At the DFT-r2SCAN level, Gd2Pd2O7 (space group Imma, No. 74) shows a maximum local magnetic moment of 6.87 μB, a magnetization of 0.00 T and a lowest energy among non-FM spin configurations, referenced to FM of -3 meV per magnetic atom.
At the DFT-r2SCAN level, a (10-14)-oriented surface of Ta7Nb12N20 (space group R-3m, No. 166) shows a surface energy of 2.40 J/m².
According to DFT-HSE06, Ge4Re3Te3 (space group Im-3m, No. 229) has a calculated smallest valence-to-conduction band separation at the same k-point of 1.14 eV.
According to DFT-r2SCAN, a (10-17)-oriented surface of KYO2 (space group R-3m, No. 166) has a surface energy of 0.76 J/m².
At the r2SCAN+U level, Ba3Mo2O8 (space group C2, No. 5) shows a mean atomic volume of 16.9 Å³ per atom.
At the DFT-r2SCAN level, a (103)-oriented surface of LaRh2Si2 (space group I4/mmm, No. 139) shows a WF of 3.66 eV.
At the DFT-HSE06 level, Sr4GeSe2 (space group I-42d, No. 122) shows a calculated smallest valence-to-conduction band separation at the same k-point of 1.32 eV and a calculated fundamental gap including spin–orbit effects of 1.28 eV.
At the rev-vdW-DF2 level, TiBr3 (space group Fddd) (remark: the magnetic order is undecided) shows a net magnetization of 0.25 Bohr magnetons per atom.
At the DFT-r2SCAN level, Co3Pt7Ga2 (space group P-3m1, No. 164) shows a mean atomic volume of 14.3 Å³ per atom.
According to PBE0, YZnF5 (space group C2/c, No. 15) has a heat of formation of -3.52 eV atom⁻¹.
At the RPBE level, a (100)-oriented surface of vuorelainenite (MnV2O4) (slab: large) shows a ΔE_H (RPBE) of -0.70 eV.
At the DFT-r2SCAN level, Hf2Sn2C (space group P6_3/mmc, No. 194) shows a modulus of elasticity in shear of 76 GPa and a modulus of elasticity in tension of 189 GPa.